Simulation summary

compound	case	theory	length of the Hf–N bond to the leaving group [Å]
fourth intermediate in the aqueous cleavage of the Hf-N bond of Hf(NH2)3-NHHf(NH2)3 (a cluster model of a nitrogen-rich nitride of Hf) by HF2⁻	3 further explicit waters, etchant at 1 mol/L, a path on which the metal first binds the new group; at this point: with the bond whole and a new group other than water on the metal	B3LYP-D4/C-PCM	2.309